First-principles data

[HSE] skutterudite cobalt triarsenide: theoretical smallest valence-to-conduction band separation at the same k-point = 0.66 eV; vs measured: band gap = 0.25 eV (skutterudite, approximate)
[r²SCAN] GaIr2O6 [Cmmm], (010) surface, slab: large: ΔE_OOH* (r2SCAN) = 3.96 eV
[r²SCAN] Hf₁₀Ta₂Be₄HgSi₈Te₄ [C2/m]: modulus of rigidity = 33 GPa, Young's modulus E = 79 GPa
[r²SCAN] Sc₅Hf₂B₁₃ [Pm]: bulk modulus B0 = 189 GPa
[r²SCAN] Rb₂PaTaO₆ [Imma]: E_form = -3.05 eV/atom
[r²SCAN] Mg₂ScTaO₆ [R3]: static k value = 17.8
[r²SCAN] Yb₆Ni₁₆Si₇ [Fm-3m] (remark: the magnetic order is undecided): net magnetic moment μ = 0.00 Bohr magnetons per atom
[the study of adsorption in HSE06 (starting from r2SCAN's structures)] CuAg₅Zn₄Ga₂ (001) surface [Pmm2]: H adsorption energy (HSE06) = 0.11 eV, E_ads of CO (HSE06) = -0.49 eV, HSE06 adsorption energy of H relative to that of CO = 0.60 eV
[HSE] NaSiBO₄ [I-4]: theoretical Eg = 7.92 eV
[r²SCAN] ordered ScAs₀.₅P₀.₅ (11-28) surface [P6₃/mmc]: vacuum work function = 4.19 eV
[r2SCAN+D4] V2O5 [C2/m]: E_form = -2.46 eV/atom; vs measured: V2O5 (Pmmn): formation enthalpy = -1552 kJ/mol (298 K)
[r2SCAN+rVV10] BeZn₁₅ [P-6m2]: bulk modulus B0 = 95 GPa
[r²SCAN] ordered NiSe₀.₅S₀.₅ [R3m]: net magnetic moment μ = 0.01 Bohr magnetons per atom
[r2SCAN+rVV10] KHf₄Cu₂Si₄P₂Se₂F [I4/mmm]: weighted surface energy of the Wulff shape = 0.34 J m⁻², area fraction of the dominant facet family in the Wulff shape = 83 %, Wulff shape flatness = 10.37, elongation of the Wulff polyhedron = 1, degree of sphericity of the equilibrium crystal habit = 0.44
[r²SCAN] TaIr₇ (111) surface [P4/mmm]: vacuum work function = 5.01 eV
[r²SCAN] TaNb₄S₄ [I4/m]: modulus of rigidity = 67 GPa, Young's modulus E = 175 GPa
[HSE] SrSnF₆ [P-31c]: theoretical Eg = 7.81 eV
[r²SCAN] Pt₄InSn₃ [P6₃/mmc]: mass density = 12.81 g/cc, energy above the convex hull of competing phases = -6 meV per atom, cohesion energy = 4.99 eV/atom, N(EF) = 0.38 per eV per atom
[r²SCAN] SrGe₄O₉ [P321]: mass density = 4.87 g/cc, cohesion energy = 5.14 eV/atom
[r2SCAN+rVV10] ordered AlSb₀.₅As₀.₅ [C2]: E_form = -0.40 eV/atom
[r²SCAN] Li₄CaZn [Cmmm]: mass density = 1.69 g/cc, energy above the convex hull of competing phases = 42 meV per atom, cohesion energy = 1.69 eV/atom, N(EF) = 0.54 per eV per atom
[r2SCAN+rVV10] CsNbWO₅F₂ [Pmm2]: atomic volume = 15.5 Å^3/atom
[r²SCAN] LaRhSe₃ [Pnma]: modulus of rigidity = 40 GPa, Young's modulus E = 103 GPa
[r²SCAN] SrLaHf₂N₄ [R-3m]: E_form = -1.69 eV/atom